First-principles data

Calculations on a Ba2PbO4 (001) (I4/mmm)/Bi12SiO20 (100) (I23) junction with r2SCAN+rVV10 yield a work of separation per unit area of 0.980 J/m², a d_min (film–substrate) of 2.15 Å and a potential step due to the interface dipole of -2.04 eV.